ScTiBe10 (P6/mmm)
functional: r²SCAN
volume: 9.9 Å³ per atom